TaW2S6 [Cm], neutral sulfur vacancy (V_S) (site 4 of 6), 27-site supercell | OFR2 | density of states within about 0.4 eV of the Fermi level: 0.368 states/eV per atom
Ta2Nb2VN5 [P-6m2], neutral nitrogen self-interstitial (N_i), 40-site supercell | r2SCAN | density of states within about 0.4 eV of the Fermi level: 0.145 states/eV per atom